When an O atom (bonded to 1 In and 3 Zn; 2.62 Å from the defect) at an O vacancy holding one H (charge -1; as H on metal; the missing O was bonded to 2 In and 2 Zn; nearest metals Zn at 1.7 Å, Zn at 2.0 Å, In at 2.1 Å, In at 2.1 Å and In at 3.1 Å) in amorphous InGaZnO_x (In/Ga/Zn molar ratio 1/1/2) is calculated with DFT-r2SCAN (remark: such values missed their lab check; a learned potential made the glass; it may ionize in a larger cell; metals trap two of the electrons, and in HSE06 such forms are almost never as stable as charge +1), the ¹⁷O QCC (C_Q) is 1.23 MHz and the asymmetry parameter η of the electric field gradient tensor is 0.42.
When the reaction O-SiH2Me* + O3 → O-SiH2(OOOMe)* (oxidant's insertion; following O-H* + SiH3Me → O-SiH2Me* + H2; the grafted Si is bonded to one O of the surface) on α-cristobalite SiO2(101) surface with a single-silanol density of 4.9 nm⁻² (1.63 nm² slab cell) is calculated with r2SCAN+rVV10, the ZPE correction to the activation barrier, relative to the adsorbed state is -0.03 eV, the ZPE(TS) − ZPE(separated reactants) is 0.00 eV, the ZPE(adsorbed state before reaction) − ZPE(separated reactants) is 0.03 eV and the zero-point energy correction to the reaction energy from the separated reactants to the product is 0.18 eV.
We ran RPBE//r2SCAN+rVV10 on bare AlN(10-10) following chlorine adsorption, 8.6 × 10¹⁴ cm⁻² Cl added (lateral cell area of 0.93 nm²) (remark: a rebuilt layer, which a real surface needn't reach) and found that its modification-induced vacuum level shift, measured against the potential deep inside the slab is 1.74 eV.
When a metal with a share of the trapped electrons at interstitial H (charge -1; with two electrons trapped on metals) in amorphous InGaZnO_x (In/Ga/Zn molar ratio 1/3/6) is calculated with DFT-r2SCAN (remark: such values missed their lab check, which had only other elements; a learned potential made the glass; some sites may ionize in a larger cell; most sites include a lasting rearrangement of the glass; most sites are probably less stable than at charge +1), the mean abs(C_Q) of ¹¹⁵In over 17 sites where the atom is In is 299 MHz, the smallest ¹¹⁵In NMR quadrupolar coupling magnitude C_Q among 17 sites where the atom in question is indium is 82 MHz, the largest ¹¹⁵In NMR quadrupolar coupling magnitude C_Q among 17 sites where the atom in question is indium is 437 MHz, the variability (1 SD) in the magnitude of the ¹¹⁵In QCC (C_Q) across 17 In-occupied sites is 95 MHz, the mean magnitude of the ¹¹⁵In quadrupolar coupling constant C_Q over the 6 sites coordinated by 3 O is 353 MHz and the mean magnitude of the ¹¹⁵In quadrupolar coupling constant C_Q over the 10 sites coordinated by 4 O is 288 MHz.
When Au in an interstitial position in 4H-silicon carbide (P6_3mc, No. 186) (4H polytype, charge 0, spin 1/2, about C1 symmetry, nucleus: Au with 3 C at 1.98 to 2.41 Å and 4 Si at 2.15 to 2.58 Å, part of the defect, 2.15 Å from the atom with the most spin) is calculated with PBEsol on HSE06 geometries (remark: transition-metal guests' couplings missed their lab check; this charge is never the stable one), the ¹⁹⁷Au isotropic hyperfine coupling constant is -0.64 MHz and the gold-197 anisotropic hf parameter b (A∥ = a + 2b) is 1.71 MHz.
We ran DD-PBE0 on HSE06 geometries on Ni on the Ti site in rutile titania (P4_2/mnm, No. 136) (charge -1, spin 1/2, about C2h symmetry, nucleus: Ni with 6 O at 1.91 to 2.05 Å, part of the defect and with the most spin) (remark: transition-metal guests' couplings missed their lab check; the orbital term is left out, and may be large) and found that its ⁶¹Ni anisotropic hyperfine coupling (A∥ − A_iso)/2 is -71.0 MHz.
When Pt dissolved interstitially in a-SiCN:H with 39% H (q = +2 e, Fermi level in mid-gap, arithmetic mean over the global-minimum sites of the cells) is calculated with HSE06 on r2SCAN geometries (remark: not checked against measurements; the glass is a bond-switching model; the glass settled further in some cells), the solution energy (atomic Pt reference) is -1.59 eV.
When the decomposition of *HCOOH to *HCO and *OH on N(CH3)2-modified Mo(321) (N(CH3)2 coverage 3.6 nm⁻²) (simulation cell of 1.11 nm² in the surface plane) is calculated with harmonic transition-state theory on rev-vdW-DF2 (remark: this method missed its lab check on clean surfaces' barriers; any barrier to entering the layer is left out; only an estimate, as no saddle converged), the decadic logarithm of the reactive sticking coefficient at 300 °C in the absence of blocking by the layer is 0.0.
When rhodium aluminide (Pm-3m, No. 221) (tensile loading in the [100] direction, uniaxial stress state) is calculated with DFT-r2SCAN (remark: past the first instability in r2SCAN), the lateral strain in the [010] direction at 42.5% elongation is -9.8 %, the lateral strain in the [010] direction at 45% elongation is -10.1 %, the lateral strain in the [010] direction at 47.5% elongation is -10.3 %, the lateral strain in the [010] direction at 50% elongation is -10.6 %, the lateral strain in the [010] direction at 52.5% elongation is -10.8 % and the lateral strain in the [010] direction at 55% elongation is -11.0 %.
We ran r2SCAN molecular dynamics on the recoil ejection of Hf from the surface of aminated monoclinic HfO2 (001) carrying 3.8 μ-NH2 per nm² plus 3.8 μ-OH per nm² (Hf kicked along the outward surface normal, bonded by 5 Hf-O and 1 Hf-N bonds, 2.15 Å beneath the topmost atom, 1.06 nm² supercell, T = 0 K) (remark: not checked against measurements; may be off, as the trajectory didn't conserve energy well; it passes close to another atom; from the kinematics of one elastic head-on hit from behind, so not a sputtering threshold) and found that its E_min for He ions to deliver the threshold recoil is 139 eV, its E_min for Ne ions to deliver the threshold recoil is 32.8 eV, its E_min for Ar ions to deliver the threshold recoil is 20.0 eV, its E_min for Kr ions to deliver the threshold recoil is 13.8 eV, its E_min for Xe ions to deliver the threshold recoil is 12.3 eV and its minimum incident electron energy to transfer the threshold recoil energy is 610 keV.
When a single W adatom on the Ru(0001) surface whose outermost layer is one-quarter Sb is calculated with RPBE (remark: the same calculation in r2SCAN+rVV10 missed its lab check on metal adatoms; the adatom is metastable, as it's lower once it enters or rearranges the surface; the added element's arrangement is assumed), the adatom adsorption energy E_ads (gas-phase atom as zero, negative if bound) is -5.455 eV.
We ran G0W0@ωB97X-D3(BJ)//ωB97X-D3(BJ) on gaseous IrMeF (name: fluoro(methyl)iridium) (remark: not checked against measurements; a ground state's spin is unsure) and found that its ionization energy of occupied level 13, counted from the highest, degenerate levels grouped is 16.6 eV, its ionization energy of occupied level 14, counted from the highest, degenerate levels grouped is 23.6 eV and its ionization energy of occupied level 15, counted from the highest, degenerate levels grouped is 34.6 eV.
We ran r2SCAN + T-matrix and Boltzmann transport on Fe in an interstitial position in β-silicon nitride (P6_3/m, No. 176) (charge state +2, 4 unpaired electrons, free-carrier scattering neglected, directionally averaged) (remark: this method missed its lab check on dopants that give free carriers; the defect's scattering is probably a little low; leaves out scattering by the defect's spin or reorientation; this method makes the pure crystal's conductivity far too high; a defect's relative effect may be much too large; rough, as an atom is too loosely held to be harmonic) and found that its number density of defects degrading the 300 K lattice thermal conductivity by 10% is 1.5e+19 cm⁻³ and its number density of defects degrading the 300 K lattice thermal conductivity by 50% is 2.2e+20 cm⁻³.
When an O atom (bonded to 3 Ga; 3.70 Å from the defect) at an O vacancy holding one H (charge -1; as H on metal; the missing O was bonded to 3 Ga; nearest metals Ga at 1.7 Å, Ga at 1.9 Å, Ga at 2.1 Å, Ga at 3.1 Å and Ga at 3.3 Å) in glassy Ga2O3 is calculated with LAK on r2SCAN geometries (remark: such values missed their lab check; a learned potential made the glass; metals trap two of the electrons; includes a lasting rearrangement of the glass), the ¹⁷O QCC (C_Q) is 6.24 MHz.
We ran DFT-r2SCAN on Sr on the La site adjacent to H in an interstitial position in rhombohedral lanthanum aluminum oxide (R-3c, No. 167) (charge 0, C1 symmetry, local vibrational mode: the 3rd highest of 3, a bend or wag of H across its bond to O) and found that its harmonic vibrational frequency is 1045 cm-1.
When the gas-phase PtF6 + SiCl3 abstraction product complex before separation into PtF5 and SiCl3F (multiplicity: doublet) is calculated with PBE0-D3(BJ)//ωB97X-D3(BJ) (remark: not checked against measurements; strong spin-orbit coupling is left out), the enthalpy change from the free reactants at 298 K is -526.8 kJ mol⁻¹.